DFT results

Compound & Space group & Theory & Theoretical lowest direct bandgap [eV] \\
\hline
PbZn2SiN4 & Pm & HSE12 & 0.737 \\